First-principles data

## Ta2NbSiC4 (space group P3m1, no. 156)
DFT-r2SCAN results
lowest zone-center optical phonon frequency (negative if imaginary): 75.07 cm^-1

## Pt2Pd3 (space group I4/mmm, no. 139), biaxially strained by +1.5% in the (110) plane, cell otherwise fixed
SevenNet-l3i5 (machine-learned potential) results
lowest zone-center optical phonon frequency (negative if imaginary): 54.46 cm^-1

## Ga3BP4 (space group P-4m2, no. 115)
GFN1-xTB (tight binding) results
lowest zone-center optical phonon frequency (negative if imaginary): 73.85 cm^-1

## Cu2Ga3 (space group P-3m1, no. 164)
PET-OMAD-S (machine-learned potential) results
lowest zone-center optical phonon frequency (negative if imaginary): 76.18 cm^-1